DFT results

Q: What does SevenNet-0 (machine-learned potential) give for the alpha-quartz beryllium fluoride(0001) surface (P3_121, #152) (slab thickness = 5.2 Å)?
A: The surface formation energy is 0.81 J/m^2.

Task: estimate the PET-OMat-S+D3(BJ) (machine-learned potential) result for GaInSSe (P3m1, #156).
Answer: V/N 25.2 Å^3/atom

Q: What does DFT-PBE give for neutral copper on the lithium site in Cu2LiRbTe2 (P-3m1, #164) (supercell size: 24 atoms, reference: pure elements)?
A: The energy of formation is 1.60 eV.

Q: What does DFT (LDA) give for phosphorus at the nitrogen position (next to 1 Ti and 5 Zr) in ordered Zr0.75Ti0.25N (P4/mmm, #123) (sublattice concentration 1/16) (remark: doubtful: it includes the strain energy of another functional's geometry)?
A: The substitutional energy is 4.35 eV.